Simulation summary

DFT (r2SCAN) run on ordered Ni3Sn0.5Ge0.5 (P4/mmm) finished: cell volume per atom = 12 Å³ per atom
r2SCAN+rVV10 run on C16H18N2O (P-1) finished: cell volume per atom = 9 Å³ per atom
DFT (r2SCAN) run on Ag2 Ge1 Sr2 (C2/m) finished: cell volume per atom = 29 Å³ per atom
DFT (r2SCAN) run on Mo1 Pd6 Ti1 (Pmm2) finished: cell volume per atom = 15 Å³ per atom
DFT (r2SCAN) run on ErReB4 (Pbam) finished: cell volume per atom = 10 Å³ per atom
DFT (r2SCAN) run on H2 P1 Se1 U2 (P-3m1) finished: cell volume per atom = 17 Å³ per atom
DFT (r2SCAN) run on Bi1 K3 O6 Zn2 (C2/m) finished: cell volume per atom = 14 Å³ per atom
DFT (r2SCAN) run on Ta2 Ti1 W8 (C2/m) finished: cell volume per atom = 16 Å³ per atom
DFT (r2SCAN) run on LiCuZrSe3 (P21/m) finished: cell volume per atom = 21 Å³ per atom
DFT (r2SCAN) run on Au1 Bi1 O2 (R-3m) finished: cell volume per atom = 18 Å³ per atom
DFT (r2SCAN) run on MnPd3Pt4 (I4/mmm) finished: cell volume per atom = 15 Å³ per atom
r2SCAN+U run on Cd1 F6 K2 Ni1 (Fm-3m) finished: cell volume per atom = 15 Å³ per atom